Calculated properties

PBEsol on HSE06 bands+SOC run on GeC [R-3m], +1.2% biaxial strain in the (0001) plane (remark: doubtful) finished: electron mobility perpendicular to the strained plane at 300 K = 467.9 cm2/V·s, Tr(μh)/3 at T = 300 K = 548.4 cm2/V·s, ⟨μh⟩ in the strained plane (300 K) = 765.5 cm2/V·s, mobility of holes along the normal to the strained plane at T = 300 K = 114.2 cm2/V·s
PBEsol on HSE06 bands+SOC run on AlBP2 [R3m], -0.5% biaxial strain in the (11-20) plane finished: electron mobility perpendicular to the strained plane at 300 K = 461.4 cm2/V·s